DFT results

Ga2AlP3 (P3m1), (11-20) surface, 5.7 Å film by PW91 → theoretical Eg (direct) 0.622 eV
Hf₄N₅Sc (I4/m, no. 87), (001) face, 4.5 Å thick film by MACE-MPA-0 (machine-learned potential) → E_surf 1.32 J/m²
open-framework Si (Si24), (001) face, 6.3 Å film with H-terminated surfaces by GGA-PBEsol → electron affinity 3.86 eV
CHf₃N₂ (I4/mmm, no. 139), neutral interstitial O, 30-atom cell, chemical potentials of the pure elements by GGA-PBE → energy of formation 0.39 eV
Co2NiCu3 (P-3m1), Pd substituting for Co, 25% Pd by GGA-PBE → N(E) within ~0.4 eV of EF 0.829 states/eV per atom, degree of spin polarisation around EF -56.88 %, total magnetic moment per cell 6.363 μ_B, highest spin moment of any atom 1.716 μ_B
half-Heusler GePtTi (F4̄3m, no. 216), (110) face, 6.3 Å thick film by r²SCAN → theoretical band gap 0.00 eV
1T-S₂Ti, neutral Ti self-interstitial, 27-atom supercell at +1.5% equibiaxial strain parallel to (0001), S-rich growth conditions by rSCAN (remark: doubtful: it includes the strain energy of another functional's geometry) → energy of formation 1.66 eV
hcp Ag (P6₃/mmc, no. 194), (112̄0) face, 5.7 Å thick film by GGA-PBEsol → N(E) within ~0.2 eV of EF 0.380 states/eV per atom
GeN₄Si₂ (Cc, no. 9), substitutional O on the N site (site 4 of 4), 1 of 16 replaced by GGA-PBE (remark: doubtful: it includes the strain energy of another functional's geometry) → ΔE_sub 0.45 eV
Bi2S3 (R-3m), sheet, 1 layer by PBE+D3(BJ) → ionisation energy 6.39 eV
AgGaSeTe (P3m1), (11-20) surface, 5.8 Å film by GGA-PBEsol (remark: doubtful: the cells may differ in a second way, such as a distortion that only some of them made, so their differences needn't come from the stated change) → electron affinity 4.38 eV
CuO₂Sn (P4mm, no. 99), freestanding sheet, 1 ML by MACE-MPA-0 (machine-learned potential) (remark: doubtful: it includes the strain energy of another functional's geometry) → E_f -0.96 eV per atom